Within r2SCAN, monoclinic ZrPdSi3 (No. 10) is found to have an imaginary part of the dielectric constant due to interband transitions at 3 eV of 17 and an imaginary part of the dielectric constant due to interband transitions at 5 eV of 11. tetragonal IrAl4Ge (No. 141) was studied in r2SCAN, where its free-carrier plasma energy without interband screening equals 4.97 eV, its ħω of the lowest plasmon equals 17.17 eV, its αs (opaque sample) equals 48 %, its visible light transmittance of a 10 nm film equals 25 %, its spectral width of the indefinite-permittivity range equals 0.00 eV and its average imaginary part of the interband relative permittivity (800–2500 nm) equals 12. Within r2SCAN, tetragonal SrIrGe2Si (No. 107) is found to have a modulus of elasticity in shear of 50.3 GPa, an E-modulus of 129 GPa, a Poisson ratio (ν) of 0.28, a density of 7.68 g/cm3, a bulk modulus (K) of 97.8 GPa and an A^U of 0.02. Within r2SCAN, triclinic CoNi3Ge2 (No. 2) is found to have a minimum Ni–Ge interatomic distance of 2.33 Å and a distance between nearest cobalt atoms of 2.34 Å. Within r2SCAN, monoclinic AgCuTiS3 (No. 11) is found to have a mean Ag Bader volume of 18.0 Å³, a mean Cu Bader volume of 12.5 Å³, a mean Ti Bader volume of 9.0 Å³ and a mean S Bader volume of 23.4 Å³. hexagonal Fe2B3 (No. 194) was studied in r2SCAN, where its free-carrier plasma energy without interband screening equals 3.23 eV, its ħω of the lowest plasmon equals 11.47 eV, its αs (opaque sample) equals 52 %, its visible light transmittance of a 10 nm film equals 24 % and its average imaginary part of the interband relative permittivity (800–2500 nm) equals 21. Within r2SCAN, orthorhombic RuGa6 (No. 63) is found to have a Ru 4d PDOS per atom integrated over occupied states of 7.5, a barycentre of the filled part of the Ru 4d band referenced to the Fermi energy of -2.96 eV, a Ga 4s PDOS per atom integrated over occupied states of 1.1, a barycentre of the filled part of the Ga 4s band referenced to the Fermi energy of -6.46 eV, a Ga 4p PDOS per atom integrated over occupied states of 1.9 and a barycentre of the filled part of the Ga 4p band referenced to the Fermi energy of -4.65 eV. Within r2SCAN, NbFeGe (P-62m) is found to have an average net Bader charge per Nb atom of 1.05 e, an average net Bader charge per Fe atom of 0.00 e and an average net Bader charge per Ge atom of -1.04 e. Within r2SCAN, SrAuSi (P213) is found to have a formation energy per atom of -0.68 eV atom⁻¹. Heusler Ni2ZrIn (No. 225) was studied in r2SCAN, where its mean Ni Bader volume equals 15.2 Å³, its mean Zr Bader volume equals 13.6 Å³ and its mean In Bader volume equals 17.6 Å³. Within r²SCAN+rVV10, Y3InP (Pnma) is found to have a site-resolved magnetic moment (In) of -0.04 μB. monoclinic K2Cu2HgBr6 (No. 12) was studied in r²SCAN+rVV10, where its energy above hull (E_hull) equals 60 meV per atom, its energy of cohesion equals 2.74 eV atom⁻¹, its density equals 4.49 g/cm3 and its formation energy with SOC equals -0.942 eV atom⁻¹.